{"formula": "monoclinic VNb2TaO8", "sg": "P2/m, #10", "case": "(100)-plane biaxial strain: -0.5%", "xc": "DFT (PBE)", "remark": "doubtful", "DOS near EF (about ±0.4 eV) [states/eV per atom]": 0.455, "largest on-site spin moment [μ_B]": 1.547, "elastic strain energy [meV/atom]": 0.487, "⟨σ∥⟩ (tension positive) [GPa]": -1.166}
{"formula": "monoclinic silica (SiO2)", "sg": "Cc, #9", "xc": "DFT (PBE)", "effective mass of electrons [m_0]": 0.56, "observed": "SiO2 (amorphous): electron mass 0.5 m_e (film, tunnelling effective mass, thermally grown thin oxide, Fowler-Nordheim tunnelling)"}
{"formula": "trigonal Ta3Nb3V2N8", "sg": "P3m1, #156", "case": "ε = -3% along [11-20], all other strain components zero", "xc": "MACE-MPA-0 (machine-learned potential)", "elastic strain energy [meV/atom]": 17.18, "uniaxial stress (tension positive) [GPa]": -18.27}
{"formula": "1T-hafnium diselenide", "sg": "P-3m1, #164", "case": "+2.25% shear deformation between [11-20] and [0001]", "xc": "r2SCAN+rVV10", "wavenumber of the lowest-lying optical phonon at the Brillouin zone centre (negative if imaginary) [cm^-1]": 104.8}
{"formula": "hexagonal lithium antimonide", "sg": "P63/mmc, #194", "case": "lattice fixed to that of Li3Bi", "xc": "DFT (PBEsol)", "εs": 13}
{"formula": "orthorhombic hafnium monosilicide (HfSi)", "sg": "Cmmm, #65", "xc": "DFT-LDA", "formation enthalpy [eV atom⁻¹]": -0.5, "observed": "HfSi (Pnma): formation enthalpy -142 kJ/mol (298 K)"}
{"formula": "hexagonal Hf3P2S3", "sg": "P-62m, #189", "case": "(0001)-plane biaxial strain: +1%", "xc": "MACE-MPA-0 (machine-learned potential)", "mean atomic volume [Å³ per atom]": 19}
{"formula": "δ-tungsten mononitride", "xc": "rSCAN", "remark": "doubtful: it includes the strain energy of another functional's geometry", "formation enthalpy [eV atom⁻¹]": -0.2, "observed": "formation enthalpy -24.5 kJ/mol (δ, WC-type, 298 K)"}